MgO (Fm-3m), Nb substituting for Mg, 12.5% Nb by HSE06 hybrid DFT -> lattice constant a 4.271 Å, average distance from the impurity site to the 6 nearest atoms 2.217 Å, ΔV/V (per-atom volumes) 5.027 %
PdFeP(1 0 0) (P4/nmm), thickness t = 10.8 Å by r2SCAN meta-GGA -> surface formation energy 1.2 J m-2
La6GeTe5 (C2/m) by r2SCAN meta-GGA -> mean atomic volume 34 A^3/atom
HfTi3Mn2 (P4/mmm) by PET-OMat-S (machine-learned potential) -> mean atomic volume 15 A^3/atom
CuScYS2Te2O14 (P1) by DFT (PBEsol) (remark: doubtful) -> electron band mass 3.80 m_e
PtSn2TiSe8 (P3m1), neutral vacancy on the Se sublattice (V_Se) (site 7 of 8), 36-atom supercell by DFT-LDA -> computed HOMO-LUMO gap 0.000 eV
YHf2Rh3 (P4/mmm), neutral Rh vacancy (13-fold site), 24-atom cell by HISS -> density of states within about 0.4 eV of the Fermi energy 0.481 states/eV per atom
Mg2HgZnSe3S (Cm) by HSE06 hybrid DFT -> mean atomic volume 25 A^3/atom